First-principles data

With DFT-PBEsol, we obtain for As2Cu3I2Ta in Cmm2, #35 (P = 6 GPa) a min. optical phonon freq. at Γ (imag. as negative) of 45.38 cm^-1. With PET-OMat-S (machine-learned potential), we obtain for O2Ti in P3_221, #154 a min. optical phonon freq. at Γ (imag. as negative) of 33.03 cm^-1. With Tersoff (force field), we obtain for Ge3Si in P6_3mc, #186 (under +3% shear between [0001] and [1-100]) a min. optical phonon freq. at Γ (imag. as negative) of 72.76 cm^-1. Calculations on InGaN2 in P3m1 (at 3 GPa) with GFN1-xTB (tight binding) yield a min. optical phonon freq. at Γ (imag. as negative) of 77.03 cm^-1. With MACE-MPA-0+D3(BJ) (machine-learned potential), we obtain for O4ScTa in P-4m2, #115 a min. optical phonon freq. at Γ (imag. as negative) of -103.9 cm^-1. With MS2, we obtain for a sheet of MoSe2 a min. optical phonon freq. at Γ (imag. as negative) of 169.9 cm^-1. Calculations on cuprite Cu2O (-1.5% [111] uniaxial strain) with DFT-PBEsol yield a min. optical phonon freq. at Γ (imag. as negative) of 60.04 cm^-1. Calculations on Al5As3P3Sb in Cm, #8 with GFN1-xTB (tight binding) yield a min. optical phonon freq. at Γ (imag. as negative) of 51.70 cm^-1. With DFT (LDA), we obtain for AlInP2 in P-4m2, #115 ((001)-plane biaxial strain: +0.8%) a min. optical phonon freq. at Γ (imag. as negative) of 99.90 cm^-1. With DFT-PBE, we obtain for MgSSeZn in P3m1, #156 a min. optical phonon freq. at Γ (imag. as negative) of 69.57 cm^-1. With PBE+D3, we obtain for hexagonal Li3P in P6_3/mmc, #194 ((0001)-plane biaxial strain: +3%, cell clamped out of plane) a min. optical phonon freq. at Γ (imag. as negative) of 121.2 cm^-1. With PET-OMAD-S (machine-learned potential), we obtain for Hf5N7Zr2 in C2/m, #12 a min. optical phonon freq. at Γ (imag. as negative) of 112.0 cm^-1. With DFT-r2SCAN, we obtain for GaN3Sc2 in P-3m1, #164 a min. optical phonon freq. at Γ (imag. as negative) of 118.1 cm^-1, an average electronic part of the relative permittivity of 8.506 and a polarization-averaged long-wavelength refractive index of 2.917. With DFT (LDA), we obtain for Au5Rb in P6/mmm, #191 a min. optical phonon freq. at Γ (imag. as negative) of 59.76 cm^-1. Calculations on MgO8W2Zn in P2, #3 with PET-OMat-S (machine-learned potential) yield a min. optical phonon freq. at Γ (imag. as negative) of 105.8 cm^-1. Calculations on LaTiAl2O6 in Imm2 with MACE-MPA-0 (machine-learned potential) yield a min. optical phonon freq. at Γ (imag. as negative) of -142.7 cm^-1. Calculations on marcasite-type P2Ru in Pnnm, #58 with PET-MAD-S 1.6+D3(BJ) (machine-learned potential) yield a min. optical phonon freq. at Γ (imag. as negative) of 168.4 cm^-1. Calculations on AlGa2In3P6 in Cm, #8 with PET-OMAD-S (machine-learned potential) yield a min. optical phonon freq. at Γ (imag. as negative) of 52.26 cm^-1. With MACE-MPA-0 (machine-learned potential), we obtain for a 2D slab of MoSe4W (under an in-plane biaxial strain of +2%) a min. optical phonon freq. at Γ (imag. as negative) of 95.93 cm^-1. Calculations on SrNi2GaSi in I4mm with PET-OMat-S (machine-learned potential) yield a min. optical phonon freq. at Γ (imag. as negative) of 70.98 cm^-1. With DFT-PBE, we obtain for HfO4Zr in P-4m2, #115 ((001)-plane biaxial strain: +1.5%, cell clamped out of plane) a min. optical phonon freq. at Γ (imag. as negative) of -28.12 cm^-1. Calculations on a 2D slab of PtS2 with SevenNet-l3i5 (machine-learned potential) yield a min. optical phonon freq. at Γ (imag. as negative) of 248.2 cm^-1. Calculations on 1T-Se2Sn (under uniaxial strain of -2.25% in the [0001] direction, other dimensions fixed) with MACE-MPA-0+D3(BJ) (machine-learned potential) yield a min. optical phonon freq. at Γ (imag. as negative) of 120.2 cm^-1. Calculations on cubic ClCsO4 ((001)-plane biaxial strain: +2.4%) with DFT (LDA) yield a min. optical phonon freq. at Γ (imag. as negative) of 43.48 cm^-1.